Computed values

Calculations on Si3GeC6 [Cm] (-2.4% uniaxial strain along [100]) with r2SCAN yield a longest distance from Si to its first shell of neighbours of 1.902 Å and a mean transverse strain of 0.285 %. Calculations on LaPdSi2 [No. 63] with r2SCAN yield a longest distance from Si to its first shell of neighbours of 2.474 Å. Calculations on VNiSi [Pnma] (-2% biaxial strain in the (010) plane) with r2SCAN yield a longest distance from Si to its first shell of neighbours of 2.551 Å and a strain normal to the (010) plane of 2.487 %. With HSE06+D3, we obtain for SiSe2 [Ibam] (-0.75% uniaxial strain along [100]) a longest distance from Si to its first shell of neighbours of 2.275 Å. Calculations on PbSiGe2 [Amm2] (+1.6% uniaxial strain along [100]) with r2SCAN yield a longest distance from Si to its first shell of neighbours of 2.694 Å and a mean transverse strain of -0.393 %. With r2SCAN, we obtain for Pd5Si2 [No. 15] (under an applied pressure of 4 GPa) a longest distance from Si to its first shell of neighbours of 2.678 Å and a change in volume of -2.290 %. With r2SCAN, we obtain for CoNiRuSi6 [No. 44] (under an applied pressure of 9 GPa) a longest distance from Si to its first shell of neighbours of 2.874 Å and a change in volume of -4.196 %. With r2SCAN, we obtain for CSi4Sn [No. 44] ((001) plane strained biaxially by -3.6%) a longest distance from Si to its first shell of neighbours of 2.534 Å and a strain normal to the (001) plane of 3.355 %. With r2SCAN, we obtain for SiO2 [P212121] (+1% biaxial strain in the (010) plane) a longest distance from Si to its first shell of neighbours of 1.613 Å. Calculations on IrSiTi [No. 62] with r2SCAN yield a longest distance from Si to its first shell of neighbours of 2.714 Å. Calculations on Zr2FeSi2 [C2/m] (-1% uniaxial strain along [001]) with r2SCAN yield a longest distance from Si to its first shell of neighbours of 2.888 Å and a mean transverse strain of 0.247 %. Calculations on FeSi [P21/c] (-0.8% uniaxial strain along [100]) with r2SCAN yield a longest distance from Si to its first shell of neighbours of 2.788 Å and a mean transverse strain of 0.223 %.